InAl2As2Sb (Imm2, no. 44), uniaxial [010] strain of -0.8% by DFT (PBEsol) -> a-axis lattice constant 4.202 angstrom, b-axis lattice constant 12.57 angstrom, lattice constant c 5.963 angstrom, ρ 4.642 g/cm³, mean nearest-neighbour distance 2.518 angstrom, minimum distance from As to its nearest neighbors 2.458 angstrom
HgGaSSe, two-dimensional (2D) nanosheet, both in-plane lattice constants changed by +2% by DFT (r2SCAN) -> density of states N(E) averaged over approximately EF ± 0.2 eV 0.449 states/eV per atom